[rev-vdW-DF2] SnHf₂S₄Se₂ in P3m1, trigonal, at 1 GPa: CBM effective mass = 0.46 m0
[PBEsol] AgRb₅O₂Te in P4/mmm, tetragonal: CBM effective mass = 0.48 m0
[PBEsol] carbon dioxide (CO₂) in C2/m, monoclinic (remark: doubtful): CBM effective mass = 1.37 m0
[PBEsol] Nb₄Li₄SO₇ in Cm, monoclinic: CBM effective mass = 2.05 m0
[r²SCAN+D3(BJ)] LuSbO₄ in I4₁/a, tetragonal: CBM effective mass = 0.37 m0
[PBEsol] PbGeSeO₆ in P312, trigonal: CBM effective mass = 0.40 m0
[r²SCAN] Ti₃SrBa₂O₉ in Cm, monoclinic, under +3% shear between [001] and [100]: CBM effective mass = 0.94 m0
[PBEsol] ordered CdS₀.₇₅Te₀.₁₂₅Se₀.₁₂₅ in Pm, monoclinic: CBM effective mass = 0.10 m0
[OFR2] SeO3 in Cmcm, at 1 GPa: CBM effective mass = 0.65 m0
[r²SCAN+D4] CH₃F₂NOS in P-1, triclinic, at 0.5 GPa: CBM effective mass = 1.07 m0
[HSE06] yttrium oxytelluride (Y₂O₂Te) in I4/mmm, tetragonal, +2% isotropic strain within the (110) plane (remark: doubtful): CBM effective mass = 1.30 m0
[HSE06+D3] C2H9N4O4As in Cc, on the lattice of C2H9N4O4P (remark: doubtful): CBM effective mass = 2.39 m0